Within LDA, hcp Au (P63/mmc) is found to have a softest optical mode frequency at q = 0 (negative if unstable) of 42.12 cm-1.
Within rigid-ion Morse (force field), Sr2CaTi2O7 (I4mm) is found to have a volume per atom of 12.7 Å³/atom.
Within CHGNet 0.3.0 (machine-learned potential), BaPbLaPO6 (F-43m) (+1% biaxial strain in the (001) plane) is found to have a volume per atom of 14.2 Å³/atom.
Within GGA-PBE, Pb2TiRuO6 (P4/mmm) is found to have a volume per atom of 12.5 Å³/atom.
ordered Hf0.75Zr0.25Se2 (P2/m) (-0.75% biaxial strain in the (100) plane) was studied in PBE+D3(BJ), where its cell parameter a equals 6.085 angstrom, its unit-cell parameter b equals 7.394 angstrom, its unit-cell edge length c equals 6.393 angstrom, its crystallographic density Dx equals 7.265 g/cc, its mean nearest-neighbour distance equals 2.665 angstrom and its minimum distance from Se to its nearest neighbors equals 2.663 angstrom.
KLaZr2O6 (Fm-3m) was studied in vdW-DF-C09 (remark: doubtful: it includes the strain energy of another functional's geometry), where its relative energy vs. the Pmma polymorph equals 131.2 meV per atom.
GaAlNP (P3m1) was studied in r²SCAN, where its softest optical mode frequency at q = 0 (negative if unstable) equals 79.49 cm-1.
Within GGA-PBE, Sr2HfSnO6 (I4/m) (remark: doubtful) is found to have a hole effective mass (harmonic mean over directions) of 2.304 mₑ.
Sc6GaC2Bi (P4/mmm) was studied in GGA-PBEsol, where its cell parameter a equals 4.475 angstrom, its unit-cell edge length c equals 8.927 angstrom, its crystallographic density Dx equals 5.318 g/cc, its mean nearest-neighbour distance equals 2.413 angstrom, its minimum distance from Sc to its nearest neighbors equals 2.228 angstrom and its distance from scandium to the furthest atom in its first coordination sphere equals 2.240 angstrom.
Mg2ZrSiP4 (I-4) (at 10 GPa) was studied in GGA-PBEsol, where its crystallographic density Dx equals 3.907 g/cc, its mean nearest-neighbour distance equals 2.414 angstrom and its ⟨d⟩ from the Zr site to its 4 NNs equals 2.733 angstrom.
Zr2TaCo2Si3 (Cmc21) (+0.8% biaxial strain in the (001) plane) was studied in PET-OMat-S (machine-learned potential), where its elastic strain energy equals 1.910 meV per atom and its mean in-plane normal stress in the tension-positive convention equals 2.597 GPa.
Within RPBE, TiMoGeSi3 (C2) is found to have a volume per atom of 14.6 Å³/atom.